Within r²SCAN+rVV10//rev-vdW-DF2, the surface reaction Hf(NH2)F4(ads) → Hf(HF)(NH)F3(ads) on HfN(100) with Hf/N termination (remark: this method puts whole depositions too far uphill) is found to have a reaction energy at infinite separation of the adsorbed species of 2.35 eV.

Within rev-vdW-DF2//r²SCAN+rVV10, α-cristobalite SiO2(101) with 4.9 Cl per nm² and adsorbed CH4 (molecular adsorbate, areal density 0.61 nm⁻²) (remark: not checked against measurements) is found to have an adsorption energy (negative if bound) of -0.12 eV.

An O atom (bonded to 2 In and 2 Ga; 2.29 Å from the defect) at an O vacancy holding one H (charge -1; as H on metal; the missing O was bonded to 1 In and 3 Ga; nearest metals Ga at 1.7 Å, Ga at 1.9 Å, Ga at 2.2 Å, In at 2.5 Å and Ga at 3.4 Å) in amorphous In-Ga-O with In:Ga = 1:2 was studied in r2SCAN (remark: not checked against measurements; a learned potential made the glass; it may ionize in a larger cell; metals trap two of the electrons, and in HSE06 such forms are almost never as stable as charge +1; without the cell's charged background, about 0.2 eV higher per unit of positive charge; with the core hole its sign may differ), where its initial-state contribution to the O 1s binding energy shift from the average over O atoms in the defect-free film equals 0.19 eV and its initial-state O 1s core-level binding energy shift relative to the same atom in the defect-free structure equals 0.28 eV.

Within HSE06 on r²SCAN geometries, a Ga atom (bonded to 4 O at 1.83 to 1.94 Å) in amorphous Ga-Zn-O with Ga:Zn = 2:1 (non-defective cell, melt-quench realization 3) (remark: such values missed their lab check; a learned potential made the glass) is found to have a ⁷¹Ga QCC (C_Q) of 21.7 MHz.